Calculated properties

- orthorhombic MgZn2O3 [Immm, no. 71], ion: Cu, by: interstitial, directions: 1: r2SCAN (on a learned potential's structures, which DFT didn't relax again where its forces were small, with any size correction from that potential's own relaxations) diffusion barrier of interstitial copper along the most favourable path 0.282 eV
- M-fergusonite praseodymium niobate: r2SCAN (on a learned potential's structures, which DFT didn't relax again where its forces were small, with any size correction from that potential's own relaxations) diffusion barrier of interstitial copper along the most favourable path 0.541 eV
- orthorhombic Gd3VO6 [Cmc21, no. 36]: r2SCAN (on a learned potential's structures, which DFT didn't relax again where its forces were small, with any size correction from that potential's own relaxations) diffusion barrier of interstitial copper along the most favourable path 0.487 eV
- monoclinic Ba2PbO3 [P21/c, no. 14], ion: Cu, by: interstitial, directions: 1: r2SCAN (on a learned potential's structures, which DFT didn't relax again where its forces were small, with any size correction from that potential's own relaxations) diffusion barrier of interstitial copper along the most favourable path 1.287 eV
- monoclinic NaBaBO3 [C2/m, no. 12]: r2SCAN (on a learned potential's structures, which DFT didn't relax again where its forces were small, with any size correction from that potential's own relaxations) diffusion barrier of interstitial copper along the most favourable path 0.52 eV
- CaSnO3 [Pnma]: r2SCAN (on a learned potential's structures, which DFT didn't relax again where its forces were small, with any size correction from that potential's own relaxations) diffusion barrier of interstitial copper along the most favourable path 0.549 eV
- Co2Te3O8 [C2/c]: r2SCAN (on a learned potential's structures, which DFT didn't relax again where its forces were small, with any size correction from that potential's own relaxations) diffusion barrier of interstitial copper along the most favourable path 0.854 eV
- Ba3Zr2O7 [I4/mmm]: r2SCAN (on a learned potential's structures, which DFT didn't relax again where its forces were small, with any size correction from that potential's own relaxations) (remark: here with no correction for the supercell's size) diffusion barrier of interstitial copper along the most favourable path 0.485 eV
- monoclinic Mg2Cd2TeSe3 [C2, no. 5], ion: Cu, by: interstitial, directions: 1: r2SCAN+rVV10 (on a learned potential's structures, which DFT didn't relax again where its forces were small, with any size correction from that potential's own relaxations) diffusion barrier of interstitial copper along the most favourable path 0.48 eV
- rhombohedral K3Mn2O8 [R-3m, no. 166]: r2SCAN (on a learned potential's structures, which DFT didn't relax again where its forces were small, with any size correction from that potential's own relaxations) diffusion barrier of interstitial copper along the most favourable path 0.336 eV
- rosiaite-type strontium metaantimonate, ion: Cu, by: interstitial, directions: 1: r2SCAN (on a learned potential's structures, which DFT didn't relax again where its forces were small, with any size correction from that potential's own relaxations) diffusion barrier of interstitial copper along the most favourable path 0.463 eV
- wolframite-type manganese molybdate: r2SCAN+U (on a learned potential's structures, which DFT didn't relax again where its forces were small, with any size correction from that potential's own relaxations) diffusion barrier of interstitial copper along the most favourable path 0.26 eV
- monoclinic ZrSnO4 [P2/c, no. 13], ion: Cu, by: interstitial, directions: 1: r2SCAN (on a learned potential's structures, which DFT didn't relax again where its forces were small, with any size correction from that potential's own relaxations) diffusion barrier of interstitial copper along the most favourable path 0.326 eV
- rhombohedral SrTi(BO3)2 [R-3, no. 148], ion: Cu, by: interstitial, directions: 1: r2SCAN (on a learned potential's structures, which DFT didn't relax again where its forces were small, with any size correction from that potential's own relaxations) diffusion barrier of interstitial copper along the most favourable path 0.08 eV
- orthorhombic cobalt orthosilicate [Imma, no. 74], ion: Cu, by: interstitial, directions: 1: r2SCAN (on a learned potential's structures, which DFT didn't relax again where its forces were small, with any size correction from that potential's own relaxations) diffusion barrier of interstitial copper along the most favourable path 1.001 eV
- tetragonal Ba3Sc2O6 [I4/mmm, no. 139], ion: Cu, by: interstitial, directions: 1: r2SCAN (on a learned potential's structures, which DFT didn't relax again where its forces were small, with any size correction from that potential's own relaxations) diffusion barrier of interstitial copper along the most favourable path 0.231 eV